Calculations on MoFeO3 (space group #12) (element: Mo) with PBEsol+U+V (U and V by linear response) yield a maximum local magnetic moment (PBEsol+U+V) of 3.66 μ_B.